Calculations on V on Ge's site at the I3 (T2) stacking fault on (0001) in Ge (P63/mmc) (charge +1) with PBEsol on r2SCAN geometries (remark: not checked against measurements; the charge may not stay on the guest) yield a ΔE$_{seg}$ (site adjacent to the fault plane, nearest position, negative = segregation favored) of 0.072 eV and a minimum segregation energy among sites near the fault, negative if attractive of 0.030 eV.

With HSE06 on r2SCAN geometries, we obtain for Se on N's site at the I1 stacking fault on (0001) in GaN (P63mc) (charge +1) (remark: not checked against measurements) a dopant segregation energy at the site closest to the fault plane, taken from the side of the polar fault with the lower dopant energy, negative values meaning segregation is favored of 0.004 eV and a dopant segregation energy at the most favorable site near the fault, taken from the side of the polar fault with the lower dopant energy, negative values meaning segregation is favored of -0.037 eV.

Calculations on Bi on N's site at the I1 stacking fault on (0001) in AlN (P63mc) (charge 0) with r2SCAN (remark: not checked against measurements) yield a ΔE$_{seg}$ (site adjacent to the fault plane, nearest position, negative = segregation favored) of -0.334 eV and a change in fault energy per 1% of sites, estimated for a dilute random solid solution of 1.0 mJ/m².

Calculations on substitutional Be solute on the Cu site at a coherent (111) twin boundary in copper (Cu) (Fm$\bar{3}$m) with RPBE on r2SCAN geometries (remark: not checked against measurements) yield a ΔE$_{seg}$ (site adjacent to the fault plane, nearest position, negative = segregation favored) of -0.025 eV.

With PBEsol on r2SCAN geometries, we obtain for substitutional Mo solute on the Ru site at a coherent (10$\bar{1}$1) twin boundary in elemental ruthenium (Ru) (P6$_{3}$/mmc) (remark: not checked against measurements) a segregation energy E$_{seg}$ at the fault-plane site with the smaller atomic volume, negative if segregation is favourable of 0.123 eV and a minimum segregation energy among sites near the fault, negative if attractive of -0.213 eV.

With PBEsol on r2SCAN geometries, we obtain for substitutional Be solute on the Cd site at a coherent (111) twin boundary in cadmium(II) telluride (CdTe) (F$\bar{4}$3m) (rotational twin, charge state 0) (remark: not checked against measurements) a ΔE$_{seg}$ (site adjacent to the fault plane, nearest position, negative = segregation favored) of 0.019 eV and a minimum segregation energy among sites near the fault, negative if attractive of -0.005 eV.

Calculations on substitutional Si at a top-layer Al site of the Al-terminated NiAl(100) surface with rev-vdW-DF2 (remark: this method missed its lab check on pure metals) yield a segregation energy ΔE$_{seg}$ referenced to a like site 5.7 Å beneath the surface (negative values favour this site) of -0.07 eV.

Calculations on Ta in place of one Si atom 0.6 Å below the Co/Si-terminated CoSi(100) surface with BEEF-vdW on rescaled rev-vdW-DF2 geometries (remark: the same calculation in rev-vdW-DF2 missed its lab check on pure metals) yield a segregation energy ΔE$_{seg}$ referenced to a like site 4.4 Å beneath the surface (negative values favour this site) of -0.43 eV.